According to r²SCAN ΔSCF on r²SCAN+rVV10 geometries, a surface Ir atom (bonded to 9 Ir, and to N of the adsorbate; 0.2 Å above the adsorbate-free surface's top heavy atom) beside reacted Co(CO)3(NO) (split into C2CoNO3 (on Ir) and CO (on Ir)) on clean Ir(111) surface (coverage 0.98 per nm²) (remark: its lab check passed, but had no case like this; other products may be lower) has a core-level Ir 4f7/2 binding energy (from the Fermi level, calibrated to one measured line) of 60.86 eV, a core-level Ir 4f7/2 binding-energy shift (relative to the substrate's own line) of 0.06 eV, an initial-state part of the Ir 4f7/2 shift (relative to the substrate's own line) of -0.09 eV and a final-state (screening) part of the Ir 4f7/2 shift (relative to the substrate's own line) of 0.15 eV.